Computed values

CoPdPt (Cmcm) by r2SCAN meta-GGA => shear modulus 78.1 GPa, Young's modulus 209 GPa, Poisson ratio 0.34, density 14.4 g/cm³, hydrostatic bulk modulus 213 GPa, universal anisotropy index 0.83
BaC<sub>4</sub>O<sub>4</sub> (I4/mcm) by r2SCAN meta-GGA => mean Bader basin volume (Ba) 24.5 Å³, mean Bader basin volume (C) 7.4 Å³, mean Bader basin volume (O) 17.1 Å³
La2Zn5Al (Cmcm) by r2SCAN meta-GGA => states at the Fermi level per eV per atom of its element (La 5d) 1.00, states at the Fermi level per eV per atom of its element (La 4f) 0.10, states at the Fermi level per eV per atom of its element (Zn 3d) 0.009, states at the Fermi level per eV per atom of its element (Al 3p) 0.67
ScZrGe4 (Amm2) by r2SCAN meta-GGA => elastic constant (C44) 74.3 GPa, elastic constant (C55) 83.1 GPa, elastic constant (C66) 97.8 GPa
Bi2Te3 (C2/m) by r2SCAN+rVV10 => mean Bader charge (Bi) 0.71 e, mean Bader charge (Te) -0.47 e
V<sub>6</sub>FeRh (Cmmm) by r2SCAN meta-GGA => nearest neighbours (V–Fe) 2.53 Å, nearest neighbours (V–V) 2.53 Å, nearest neighbours (V–Rh) 2.57 Å
Ti3RhIr2 (Cmmm) by r2SCAN meta-GGA => mean interband ε2 from 800 to 2500 nm 18
Cu2 Ge2 Ho1 (#139) by r2SCAN meta-GGA => resistivity times mean free path along worst axis 19.0 ×10⁻¹⁶ Ω m²